IGZO (InGaZnO4) (space group P2/m, No. 10), complex formed by indium-site tin and oxygen-site nitrogen, cation-ordered cell, In site with 6 O neighbours (mean In–O 2.19 Å), O site with 1 Ga + 3 In neighbours (mean 2.15 Å), total moment 1 μB at q = +1 and 0 μB at q = 0 by HISS (remark: the pair isn't bound at some charges; such values missed their lab check) => classical (Franck-Condon) emission energy for radiative electron capture at charge +1 1.18 eV, vertical optical transition energy for electron ionization at q = 0 3.65 eV, Eem for hole capture at q = 0 (vertical, if radiative) 0.39 eV, Franck-Condon photoionization energy for hole release from charge +1 2.87 eV
atomic Co adsorbed on Al/Co-terminated CoAl(110) precovered with 6.6 Cl per nm², 0.91 nm² cell by rev-vdW-DF2 => Bader net charge Q_ads -0.26 e, Δφ on adsorption -0.02 eV, largest harmonic frequency of the adsorbed species 281 cm⁻¹
α-quartz SiO2(10-10) with 7.6 vicinal silanols per nm², ordered monolayer of the silanetriol C6H8O3Si (O-H* + R-Si(OH)3 → O-Si(OH)2R* + H2O, R = phenyl), molecular coverage 3.82 nm⁻², 2 per periodic cell by rev-vdW-DF2 (remark: the silanes aren't cross-linked) => number of adsorbate–surface bonds averaged over the molecules 1 per molecule, average adsorbate–substrate bond length d(Si–O) 1.68 Å
cubic indium phosphide (space group F-43m, No. 216), complex formed by indium-site silicon and indium-site cadmium, charge 0, Cs symmetry, local vibrational mode: the highest of 8 found about its light atoms, mainly a stretch of P-Si by RPBE at r²SCAN's lattice (remark: further local modes may be missing) => harmonic mode frequency ω (64-site supercell, Brillouin zone sampled at one point) 432 cm⁻¹
clean monoclinic HfO2(001), ordered monolayer of the sulfonic acid C10H5F17O3S (R-SO3H → RSO3* + H*, R = 1H,1H,2H,2H-perfluorodecyl, H* on a surface anion) by BEEF-vdW on rev-vdW-DF2 geometries (remark: this kind of calculation missed its lab check; at one density or more, includes a rearrangement of the surface) => energetically most favorable coverage on a per-molecule basis (out of 1.9, 2.53 and 3.79) 1.90 molecules/nm²
amorphous indium zinc oxide with an atomic In:Zn ratio of 5:1, In atom (bonded to 6 O at 2.03 to 2.55 Å), defect-free quenched configuration #3 by HSE06 on r²SCAN geometries (remark: such values missed their lab check, which had only other elements; a learned potential made the glass) => ¹¹⁵In NQCC (C_Q) -252 MHz
interstitial Sn in amorphous Pd80Si20, largest-void insertion with ionic relaxation, mean of the per-site values by DFT-r2SCAN (remark: not checked against measurements; a learned potential made the glass) => E_sol (ref. bulk Sn) -0.62 eV, saddle-point energy of the lowest-barrier hop relative to bulk Sn 0.37 eV
a single W adatom on Cu(111) with Si in a quarter of its top layer by transition-state theory on PBEsol with r²SCAN+rVV10's prefactor (remark: not checked against measurements; functionals disagree on its spin; the added element's arrangement is assumed; the prefactor is assumed, and may be tenfold off) => adatom-surface atom exchange rate per path at 25 °C 8.2 s⁻¹, adatom-surface atom exchange rate per path at 100 °C 2000 s⁻¹, adatom-surface atom exchange rate per path at 250 °C 1e+06 s⁻¹, adatom-surface atom exchange rate per path at 400 °C 3.4e+07 s⁻¹
CuAu-type InGaAs2, complex formed by hydrogen in an interstitial position and a vacant gallium site, In and Ga in alternate (001) planes (the real alloy is mostly random), charge -2, Cs symmetry, local vibrational mode: the 2nd highest of 3, a bend or wag of H across its bond to As by DFT-r2SCAN => harmonic vibrational frequency 568 cm⁻¹, harmonic mode frequency ω (64-site supercell, Brillouin zone sampled at one point) 567 cm⁻¹, harmonic frequency with the defect's H replaced by D 408 cm⁻¹
Si3N4 (amorphous, 4.3 NH2 + 4.3 NH per nm²), N atom (in a molecule with no bond to the surface; bonded to 2 C and Si; accepting an H bond from N) of intact adsorbed SiMe3(NMe2), surface concentration Γ = 0.86 nm⁻² by r²SCAN on r²SCAN+rVV10 geometries (remark: one small patch, and a learned potential made the glass; the surface is metastable, as it has a lower form) => ground-state Bader charge of N -1.52 e, Bader atomic charge q(N) in the core-hole final state, hole charge counted -1.32 e, adsorbate Bader electron gain in the core-hole state (overstates charge transfer) 0.07
Ge(100)-(2×1) saturated with coadsorbed OH and H (one of each per dimer, OH in a same-side arrangement along the row), etch step (*Ge)2(*GeH)Ge(OH) + HBr(g) → (*Ge)2(*GeH)GeBr + H2O(g) (HBr replacing OH), at the Ge whose 1.80 Å bond ruptures, initially bound to O at 1.80 Å and to Ge at 2.44, 2.45 and 2.52 Å, lateral cell area 1.28 nm² by RPBE//r²SCAN+rVV10 (remark: not checked against measurements; a proton is already shared or passed in the adsorbed state) => adsorption energy ΔE_ads of the unreacted species (more negative = more strongly bound) -0.25 eV
bare Rh(111), ordered monolayer of the thiol C2H6S (R-SH → RS* + ½ H2, R = ethyl), 4.6 molecules per nm², 2 per cell by optB88-vdW on rev-vdW-DF2 geometries (remark: not checked against measurements) => SAM formation energy per molecule vs the unfunctionalized surface and gas-phase precursor (negative if exothermic) -2.02 eV
hydroxylated α-Al2O3(0001), with 15.3 bridging OH per nm², reaction O-Si(OEt)3* + H2O → O-Si(OH)(OEt)2* + EtOH (co-reactant's ligand exchange; following O-H* + Si(OEt)4 → O-Si(OEt)3* + EtOH; the grafted Si is bonded to one O of the surface), computational cell spanning 1.37 nm^2 by HSE06-D3(BJ)//r²SCAN+rVV10 (remark: not checked against measurements) => binding energy of the reactant to the surface (negative if bound) -0.59 eV, net energy change from isolated reactants to isolated products 0.08 eV, reaction energy from isolated reactants to adsorbed products (before desorption) -0.47 eV, E_des of the gas-phase product 0.55 eV
reaction Cu(dmap)2* → Cu(dmap)* + dmap* on Al-terminated θ-CuAl2(001) precovered with 5.5 C2H5 per nm², 1.83 nm² cell, dmap: 1-dimethylamino-2-propoxide by rev-vdW-DF2 (remark: this method missed its lab check on clean surfaces' barriers; the surface itself rearranges; the layer rearranges into a higher form than its reference, and a lower one may exist; the clean surface was searched harder than the layer; the clean surface's value is doubtful) => change in transition-state energy from the clean surface, with both energies relative to the gas 4.22 eV
amorphous InGaZnO_x (In/Ga/Zn molar ratio 3/1/2), In atom (with a share of the trapped electrons; neighbours O at 2.13, 2.21, 2.28 and 2.43 Å; H at 2.22 Å; nearest metal In at 2.73 Å; 1.96 Å from the defect) at an O vacancy holding one H (charge -1; as H on metal; the missing O was bonded to 3 In and 1 Ga; nearest metals In at 2.0 Å, Ga at 2.1 Å, In at 2.2 Å, In at 2.2 Å and Zn at 3.3 Å) by r²SCAN ΔSCF (remark: not checked against measurements; a learned potential made the glass; it may ionize in a larger cell; metals trap two of the electrons, and in HSE06 such forms are almost never as stable as charge +1; without the cell's charged background, about 0.2 eV higher per unit of positive charge) => ΔBE(In 3d) relative to the In mean in the defect-free film -0.47 eV
amorphous indium gallium oxide with an atomic In:Ga ratio of 3:1, O atom (bonded to 2 In and 1 Ga at 1.83 to 2.17 Å), defect-free quenched configuration #6 by HSE06 on r²SCAN geometries (remark: such values missed their lab check; a learned potential made the glass) => C_Q(¹⁷O) 5.20 MHz